* La,Si-codoped polar orthorhombic (Pca2_1) ZrO2 with La on 6.25% and Si on 3.12% of the cation sites and compensating vacancies on 1.56% of the O sites, stress-free, one quasi-random Zr29La2SiO63 cell, single domain, axis 1 the long one and 3 along the polarization as counted from fluorite: r2SCAN+rVV10 (remark: not checked against measurements) elastic stiffness constant C11 320 GPa, elastic stiffness constant C22 353 GPa, elastic stiffness constant C33 359 GPa, elastic stiffness constant C23 122 GPa, elastic stiffness constant C13 112 GPa, elastic stiffness constant C12 124 GPa
* wurtzite AlN co-doped with Ca (8.33% of cation sites) and Ti (8.33% of cation sites), stress-free, one quasi-random Al40Ca4Ti4N48 cell, single domain: DFT (LDA) (remark: not checked against measurements) elastic stiffness constant C11 331 GPa, elastic stiffness constant C12 145 GPa, elastic stiffness constant C13 124 GPa, elastic stiffness constant C33 283 GPa, elastic stiffness constant C44 98 GPa
* polar Pca2₁ phase of HfO2 with 12.5 cat.% Ti, (111) film at -2% biaxial strain, one quasi-random Hf28Ti4O64 cell, single domain, axis 1 the long one and 3 along the polarization as counted from fluorite: DFT (r2SCAN) (remark: not checked against measurements) elastic stiffness constant C11 409 GPa, elastic stiffness constant C22 423 GPa, elastic stiffness constant C33 408 GPa, elastic stiffness constant C23 137 GPa, elastic stiffness constant C13 118 GPa, elastic stiffness constant C12 161 GPa
* Y- and W-codoped o-Hf0.5Zr0.5O2 (Pca2₁), Y at 12.5% and W at 6.25% of the cation sublattice, stress-free, one quasi-random Hf13Zr13Y4W2O64 cell, single domain, axis 1 the long one and 3 along the polarization as counted from fluorite: r2SCAN+rVV10 (remark: not checked against measurements) elastic stiffness constant C11 324 GPa, elastic stiffness constant C22 363 GPa, elastic stiffness constant C33 359 GPa, elastic stiffness constant C23 119 GPa, elastic stiffness constant C13 97 GPa, elastic stiffness constant C12 124 GPa
* strontium-doped Hf0.5Zr0.5O2 in the polar Pca2_1 phase, Sr on 3.12% of cation sites with compensating V_O on 1.56% of O sites, stress-free, one quasi-random Zr16Hf15SrO63 cell, single domain, axis 1 the long one and 3 along the polarization as counted from fluorite: DFT-PBEsol (remark: not checked against measurements) elastic stiffness constant C11 360 GPa, elastic stiffness constant C22 364 GPa, elastic stiffness constant C33 360 GPa, elastic stiffness constant C23 122 GPa, elastic stiffness constant C13 114 GPa, elastic stiffness constant C12 143 GPa
* polar orthorhombic (Pca21) ZrO2 with Ca on 3.12% of the cation sites and compensating vacancies on 1.56% of the O sites, (001) film at 0% biaxial strain, one quasi-random Zr31CaO63 cell, single domain, axis 1 the long one and 3 along the polarization as counted from fluorite: DFT (r2SCAN) (remark: not checked against measurements) elastic stiffness constant C11 342 GPa, elastic stiffness constant C22 373 GPa, elastic stiffness constant C33 373 GPa, elastic stiffness constant C23 125 GPa, elastic stiffness constant C13 105 GPa, elastic stiffness constant C12 134 GPa
* Ga- and Ta-codoped o-Hf0.5Zr0.5O2 (Pca2₁), Ga at 6.25% and Ta at 6.25% of the cation sublattice, stress-free, one quasi-random Hf14Zr14Ga2Ta2O64 cell, single domain, axis 1 the long one and 3 along the polarization as counted from fluorite: hybrid DFT (HSE06) (remark: not checked against measurements) elastic stiffness constant C11 296 GPa, elastic stiffness constant C22 394 GPa, elastic stiffness constant C33 398 GPa, elastic stiffness constant C23 128 GPa, elastic stiffness constant C13 79 GPa, elastic stiffness constant C12 111 GPa
* wz-Zn0.67Mg0.33O with a cation-site Sr concentration of 8.33%, stress-free, one quasi-random Zn28Mg16Sr4O48 cell, single domain: r2SCAN+rVV10 (remark: not checked against measurements) elastic stiffness constant C11 181 GPa, elastic stiffness constant C12 113 GPa, elastic stiffness constant C13 99 GPa, elastic stiffness constant C33 166 GPa, elastic stiffness constant C44 38 GPa
* wurtzite ZnO co-doped with Li (16.7% of cation sites) and B (16.7% of cation sites), stress-free, one quasi-random Zn32Li8B8O48 cell, single domain: r2SCAN+rVV10 (remark: not checked against measurements) elastic stiffness constant C11 163 GPa, elastic stiffness constant C12 85 GPa, elastic stiffness constant C13 77 GPa, elastic stiffness constant C33 151 GPa, elastic stiffness constant C44 37 GPa
* Y,Ge-codoped polar orthorhombic (Pca2_1) ZrO2 with Y on 6.25% and Ge on 3.12% of the cation sites and compensating vacancies on 1.56% of the O sites, stress-free, one quasi-random Zr29Y2GeO63 cell, single domain, axis 1 the long one and 3 along the polarization as counted from fluorite: DFT (r2SCAN) (remark: not checked against measurements) elastic stiffness constant C11 311 GPa, elastic stiffness constant C22 375 GPa, elastic stiffness constant C33 378 GPa, elastic stiffness constant C23 127 GPa, elastic stiffness constant C13 102 GPa, elastic stiffness constant C12 126 GPa
* wurtzite AlN co-doped with Ca (25% of cation sites) and Ti (25% of cation sites), stress-free, one quasi-random Al24Ca12Ti12N48 cell, single domain: DFT (r2SCAN) (remark: not checked against measurements) elastic stiffness constant C11 247 GPa, elastic stiffness constant C12 129 GPa, elastic stiffness constant C13 113 GPa, elastic stiffness constant C33 197 GPa, elastic stiffness constant C44 78 GPa
* wz-Al0.67Sc0.33N with a cation-site Ga concentration of 25%, stress-free, one quasi-random Al20Sc16Ga12N48 cell, single domain: DFT (LDA) (remark: not checked against measurements) elastic stiffness constant C11 302 GPa, elastic stiffness constant C12 155 GPa, elastic stiffness constant C13 137 GPa, elastic stiffness constant C33 207 GPa, elastic stiffness constant C44 90 GPa
* wurtzite AlN with Lu on 16.7% of the cation sites, (0001) film at -2% biaxial strain, one quasi-random Al40Lu8N48 cell, single domain: DFT (LDA) (remark: not checked against measurements) elastic stiffness constant C11 351 GPa, elastic stiffness constant C12 165 GPa, elastic stiffness constant C13 133 GPa, elastic stiffness constant C33 328 GPa, elastic stiffness constant C44 86 GPa
* In-doped wurtzite AlN with In on 25% of cation sites, confined to alternate (0001) planes, stress-free, Al36In12N48 cell, single domain: DFT (r2SCAN) (remark: not checked against measurements) elastic stiffness constant C11 336 GPa, elastic stiffness constant C12 126 GPa, elastic stiffness constant C13 103 GPa, elastic stiffness constant C33 357 GPa, elastic stiffness constant C44 92 GPa
* wz-GaN with a cation-site In concentration of 33.3%, (0001) film at 0% biaxial strain, one quasi-random Ga32In16N48 cell, single domain: DFT (r2SCAN) (remark: not checked against measurements) elastic stiffness constant C11 301 GPa, elastic stiffness constant C12 123 GPa, elastic stiffness constant C13 96 GPa, elastic stiffness constant C33 324 GPa, elastic stiffness constant C44 77 GPa
* polar orthorhombic (Pca21) Hf0.5Zr0.5O2 with Sc on 12.5% of the cation sites and compensating vacancies on 3.12% of the O sites, (111) film at +2% biaxial strain, one quasi-random Hf14Zr14Sc4O62 cell, single domain, axis 1 the long one and 3 along the polarization as counted from fluorite: r2SCAN+rVV10 (remark: not checked against measurements; the polar phase is strongly distorted) elastic stiffness constant C11 266 GPa, elastic stiffness constant C22 374 GPa, elastic stiffness constant C33 377 GPa, elastic stiffness constant C23 114 GPa, elastic stiffness constant C13 67 GPa, elastic stiffness constant C12 101 GPa